Calculated properties

According to r2SCAN+rVV10, MeOH adsorbed on bare RuO2(110) (coverage 0.85 per nm², intact) (remark: the slab's magnetism is unchecked; the slab's magnetism is probably much exaggerated) has a shortest O(adsorbate)-Ru(surface) bond length of 2.14 Å, a shortest H···O hydrogen-bond distance in O-H···O, adsorbate as donor of 1.78 Å, a largest Δd(O-H) on adsorption of 0.035 Å, a largest Δd(C-O) on adsorption of 0.018 Å and a largest Δd(C-H) on adsorption of -0.008 Å.
According to r2SCAN+rVV10, Si(nPr)(OMe)3 adsorbed on Ru(0001), with a quarter layer of O in hcp hollows (2×2) (coverage 0.57 per nm², intact) has a shortest O(adsorbate)-Ru(surface) bond length of 2.33 Å, a largest Δd(C-O) on adsorption of 0.037 Å and a largest Δd(Si-O) on adsorption of 0.031 Å.
At the r2SCAN+rVV10 level, CO2 on clean RuAl(110) (molecular adsorption, coverage 1.00 nm⁻²) shows a shortest O(adsorbate)-Ru(surface) bond length of 2.18 Å, a shortest C(adsorbate)-Ru(surface) bond length of 2.03 Å and a largest Δd(C-O) on adsorption of 0.085 Å.